Simulation summary

| Crystal | Space group | System | Theory | Remark | Result |
|---|---|---|---|---|---|
| LaVNiP$_{2}$ | I$\bar{4}$m2 | (100) face, 5.7-Å-thick slab | hybrid DFT (HSE06) | - | D(E) averaged from about 0.2 eV below to about 0.2 eV above E$_{F}$ 0.227 states/eV per atom; DOS spin polarization near E$_{F}$ 35.16 %; max. atomic spin moment m$_{s}$ 2.140 μB |
| lanthanum disilicate | C2/m | (110) face, 5.7-Å-thick slab | DFT-PBEsol | - | surface energy 0.92 J m⁻² |
| MoPtNi$_{2}$ | Pnma | gold substitutional on platinum ($\mathrm{Au_{Pt}}$), 1-in-8 replacement | N12 | - | D(E) averaged from about 0.4 eV below to about 0.4 eV above E$_{F}$ 0.819 states/eV per atom |
| InGaS2Se | Cm | (010) surface, 3.8 Å film | PET-OMat-S+D3(BJ) (machine-learned potential) | - | surface energy 0.44 J m⁻² |
| cadmium sulfate | Cmcm | fluorine substitutional on oxygen ($\mathrm{F_{O}}$) (2-fold site), 1-in-24 replacement | DFT (r2SCAN) | - | calculated maximum gap around the Fermi energy 3.455 eV; calculated occupied-unoccupied gap 0.000 eV |
| Nb$_{2}$TiVO$_{8}$ | Imm2 | (010) face, 10.0-Å-thick slab | DFT-PBEsol | doubtful: a label or description may not fit the structure that was computed | vacuum work function 4.54 eV |
| Fe$_{10}$Si | C2/m | (100) face, 14.9-Å-thick slab | HSE12 | - | D(E) averaged from about 0.2 eV below to about 0.2 eV above E$_{F}$ 0.257 states/eV per atom; DOS spin polarization near E$_{F}$ -8.64 %; max. atomic spin moment m$_{s}$ 3.313 μB |
| In$_{3}$AlN$_{4}$ | Pc | neutral vacant nitrogen site ($\mathrm{Va_{N}}$) (site 2 of 4), 32-atom cell, μ$_{i}$ = μ$_{i}$(pure element) | DFT-PBEsol | - | E$_{f}$ 1.90 eV |